First-principles data

crystal & symmetry & method & electronic permittivity \\
\hline
K$_{4}$HfTe$_{3}$Cl$_{2}$ & Cmcm & DFT (r2SCAN) & 5.73 \\
Rb$_{2}$TeI$_{2}$Cl$_{4}$ & P$\bar{1}$ & DFT (r2SCAN) & 3.87 \\
CsZnSb & P6$_{3}$/mmc & DFT (r2SCAN) & 9.30 \\
Hg$_{2}$As$_{3}$F & C2/c & DFT (r2SCAN) & 10.84 \\